DFT results

According to r2SCAN, Cs₄Pa₃O₁₀ (I4/mmm, #139) has a DOS at the Fermi level (SOC included) of 0.25 per eV per atom.

At the r2SCAN+rVV10 level, Sn₃IrS₈ (R-3m, #166) shows a DOS at the Fermi level (SOC included) of 0.68 per eV per atom.

At the r2SCAN level, MgRhSb (Pnma, #62) shows a DOS at the Fermi level (SOC included) of 0.54 per eV per atom.

At the r2SCAN level, TiRhPtCu (Pmmm) shows a DOS at the Fermi level (SOC included) of 0.17 per eV per atom and a cohesive energy Ec including the spin-orbit interaction of 5.45 eV/atom.

According to r2SCAN, La₄CoSnSb (Cmcm, #63) has a DOS at the Fermi level (SOC included) of 0.47 per eV per atom.

At the r2SCAN level, HfRhPtAu (I-4m2) shows a DOS at the Fermi level (SOC included) of 0.37 per eV per atom.

At the r2SCAN+rVV10 level, MnTa2Se2S4 (Cc) shows a DOS at the Fermi level (SOC included) of 0.50 per eV per atom.

At the r2SCAN level, YCuAuSi₂ (I-4m2, #119) shows a DOS at the Fermi level (SOC included) of 0.20 per eV per atom.

According to r2SCAN+rVV10, Zr₃AsTe₃ (P2₁/m, #11) has a DOS at the Fermi level (SOC included) of 0.46 per eV per atom.

At the r2SCAN+rVV10 level, Na2CuSb2 (C2/m) shows a DOS at the Fermi level (SOC included) of 0.29 per eV per atom.

According to r2SCAN, LiYbS2 (R-3m) has a DOS at the Fermi level (SOC included) of 0.50 per eV per atom.

At the r2SCAN level, AuGaGe (P6₃mc, #186) shows a DOS at the Fermi level (SOC included) of 0.24 per eV per atom.